Simulation summary

When HfNi₂Si₂ (No. 139) (+1.5% [100] uniaxial strain) is calculated with r²SCAN, the lattice constant c is 9.546 Å, the density is 8.733 g/cm³, the mean distance to the nearest neighbour is 2.372 Å, the shortest distance from Hf to its first shell of neighbours is 2.886 Å, the longest distance from Hf to its first shell of neighbours is 3.060 Å and the mean transverse strain is -0.452 %.
When YTaN₂O (No. 99) is calculated with BEEF-vdW (remark: without LO-TO splitting), the highest zone-center phonon is 703 cm⁻¹.
When Cu3Ag2Sn (Amm2) is calculated with PET-OMAD-S (machine-learned potential), the lowest optical phonon at the zone centre (negative if imaginary) is 88.52 cm⁻¹.
We ran HSE on CrAsSe (No. 29) (magnetic configuration: parallel) and found that its magnetic moment is 1.00 μB per atom.